First-principles data

trigonal diniobium nitride (Nb2N) in P-31m, V_Nb–F complex, F coordination: 3 Nb + 3 N; r²SCAN+rVV10 on rescaled r²SCAN geometries (remark: not checked against measurements); binding energy of interstitial F to the vacancy (positive if they attract, without zero-point energy) 2.40 eV; binding energy of interstitial F to the vacancy (positive if they attract, with zero-point energy from r2SCAN) 2.42 eV
a single Zr adatom at an A step (with a square microfacet) of Ru(0001); GGA-PBEsol; energy at the step's foot relative to the terrace -1.170 eV